DFT (LDA) predicts that the (1 0 0) surface of USbS [P4/nmm] (t_film = 4.0 Å) has a density of states within about 0.2 eV of the Fermi energy of 2.666 states/eV per atom, a spin polarization near the Fermi level of 83.34 % and a max. atomic spin moment m_s of 2.149 Bohr magnetons.
DFT-PBEsol gives the (10-10) surface of La3Au2Ag3 [P-62m] (t_film = 12.9 Å) (remark: doubtful) a density of states within about 0.2 eV of the Fermi energy of 0.869 states/eV per atom.
DFT (r2SCAN) gives the (1 1 1) surface of TaH2 [Fm-3m] (t_film = 15.6 Å) a density of states within about 0.2 eV of the Fermi energy of 0.352 states/eV per atom.
DFT (LDA) gives the (1 0 1) surface of V5WRu4 [P4/mmm] (t_film = 11.7 Å) a density of states within about 0.2 eV of the Fermi energy of 1.092 states/eV per atom.
r2SCAN+rVV10 gives YScSb2 [Pmmn] a density of states within about 0.2 eV of the Fermi energy of 0.118 states/eV per atom.
DFT (LDA) gives the (1 0 0) surface of TiNbO4 [Pmma] (t_film = 7.8 Å) a density of states within about 0.2 eV of the Fermi energy of 0.592 states/eV per atom, a spin polarization near the Fermi level of 8.62 % and a max. atomic spin moment m_s of 0.534 Bohr magnetons.
DFT (LDA) predicts that TaV2N [C2/m] has a density of states within about 0.2 eV of the Fermi energy of 0.615 states/eV per atom and a mean Fermi speed of 3.113 10⁵ m/s.
hybrid DFT (HSE06) gives the (0 0 1) surface of Ti2Nb3N5 [C2/m] (t_film = 9.7 Å) a density of states within about 0.2 eV of the Fermi energy of 0.274 states/eV per atom.
DFT-PBEsol predicts that the (1 0 0) surface of Ca2IrPdZn [Imm2] (t_film = 6.2 Å) (remark: doubtful) has a density of states within about 0.2 eV of the Fermi energy of 0.669 states/eV per atom.
DFT (r2SCAN) gives the (11-20) surface of Ta3C2 [R-3m] (10.9 Å film) a density of states within about 0.2 eV of the Fermi energy of 0.504 states/eV per atom.
hybrid DFT (HSE06) gives a thin (001)-oriented layer of Au5Zn2Ga2 (thickness t ≈ 10 Å (ordered-cell indices), Ag substitution at the outermost Au sites) a density of states within about 0.2 eV of the Fermi energy of 0.190 states/eV per atom.
SG4 predicts that the (10-10) surface of HfNiGa [P-62m] (t_film = 5.9 Å) has a density of states within about 0.2 eV of the Fermi energy of 1.032 states/eV per atom.